DFT results

According to DFT-r2SCAN, an additional C atom in a-Ta₄N₅ (one cell, most favorable site, Ta–2.09/2.16/2.16/2.19/2.19/2.23 Å) (remark: a most stable site has a host atom moved to another place, and a lower one may have been missed; a learned potential made the glass) has a q_Bader(C) of -1.85 e, an approximate partial atomic volume of carbon of 5.4 Å³ and a maximum atomic displacement in the host (occurring for N) of 2.97 Å.
At the r²SCAN on r²SCAN+rVV10 geometries level, a C atom (in C2H6N; bonded to 3 H and N; one of 2 alike) of the adsorbed product of the step SiMe3(NMe2) → SiMe3* + NMe2* on pristine rhodium (111) substrate (surface coverage 1.01 nm⁻²) (remark: the product may have lower forms) shows a ground-state QTAIM charge of C of 0.35 e, a Bader charge on C in the core-hole state, including the charge of the hole of -0.74 e and a ΔN_Bader of the adsorbate (core-hole state minus ground state, overestimates charge transfer) of 0.60.
According to r²SCAN on r²SCAN+rVV10 geometries, a C atom (in C6H18N3Ti; bonded to 3 H and N; one of 6 alike) of reacted Ti(NMe2)4 (split into C6H18FN3Ti (with F from the slab, with no bond to the surface) and C2H6N (on Si)) on F-terminated Si(100)-(2×1) (one F per dimer atom) (surface coverage 0.85 nm⁻²) (remark: other products may be lower) has a ground-state QTAIM charge of C of 0.54 e, a Bader charge on C in the core-hole state, including the charge of the hole of -0.70 e, a ΔN_Bader of the adsorbate (core-hole state minus ground state, overestimates charge transfer) of 0.11 and a range (max − min) of C 1s shifts over like atoms in the initial-state approximation of 0.23 eV.
At the r²SCAN on r²SCAN+rVV10 geometries level, a C atom (in C8H23OSb2Si2; bonded to 3 H and C) of the adsorbed product of the step O-Sb(OEt)2* + Sb(SiMe3)3 → O-Sb(OEt)(Sb(SiMe3)2)* + SiMe3(OEt) (earlier: Sb(OEt)3 binds at O-H and loses OEt as EtOH) on (101) surface of α-cristobalite SiO₂ with a single-silanol density of 4.9 nm⁻² (surface coverage 0.61 nm⁻²) (remark: the product may have lower forms; less sure, as electrons probably drifted into a level that the hole pulls down) shows a Bader charge on C in the core-hole state, including the charge of the hole of -1.10 e and a ΔN_Bader of the adsorbate (core-hole state minus ground state, overestimates charge transfer) of 0.05.
According to r²SCAN on r²SCAN+rVV10 geometries, a C atom (bonded to 3 H and C, and to Ti of the surface) of intact adsorbed SiH3(NiPr2) on bare C54-TiSi2(001) (coverage 0.64 per nm²) (remark: the thin slab distorts; the surface is metastable, as it has a lower form; a bond of the surface opens) has a ground-state QTAIM charge of C of -0.07 e, a Bader charge on C in the core-hole state, including the charge of the hole of -1.14 e and a ΔN_Bader of the adsorbate (core-hole state minus ground state, overestimates charge transfer) of 0.44.
At the r²SCAN on r²SCAN+rVV10 geometries level, a C atom (in C5HF6O2; bonded to H and 2 C) of reacted hexafluoroacetylacetone (enol) (split into C5HF6O2 (on Hf and O) and H (on O)) on clean monoclinic HfO₂(001) surface (surface coverage 0.95 nm⁻²) (remark: the surface is metastable, as it has a lower form; other products may be lower) shows a ground-state QTAIM charge of C of 0.14 e, a Bader charge on C in the core-hole state, including the charge of the hole of -1.16 e and a ΔN_Bader of the adsorbate (core-hole state minus ground state, overestimates charge transfer) of 0.24.
According to r²SCAN on r²SCAN+rVV10 geometries, a C atom (in C2H5Al; bonded to 3 H and Al) of reacted AlMe3 (split into C2H5Al (on Ta), H (on Ta) and CH3 (on Ta)) on bare Ta(110) (coverage 0.81 per nm²) (remark: other products may be lower; a charge-transfer final state, so the main line may lie higher) has a Bader charge on C in the core-hole state, including the charge of the hole of -1.36 e and a ΔN_Bader of the adsorbate (core-hole state minus ground state, overestimates charge transfer) of 0.84.
At the r²SCAN on r²SCAN+rVV10 geometries level, a C atom (bonded to 2 H and 2 C; one of 2 alike) of intact adsorbed Ru(EtCp)2 on unpassivated germanium (100) in the p(2×2) tilted-dimer structure (surface coverage 0.78 nm⁻²) (remark: partly dissociated, with a bond stretched by over 18%) shows a ground-state QTAIM charge of C of 0.07 e, a Bader charge on C in the core-hole state, including the charge of the hole of -1.11 e, a ΔN_Bader of the adsorbate (core-hole state minus ground state, overestimates charge transfer) of 0.28 and a range (max − min) of C 1s shifts over like atoms in the initial-state approximation of 0.15 eV.